According to r²SCAN, hexagonal Ba2Mg6In3 (space group P-62m, no. 189) has a colour CIELAB (L*) of 77, a colour CIELAB (a*) of 1, a colour CIELAB (b*) of -6 and a colour CIELAB (C*) of 6.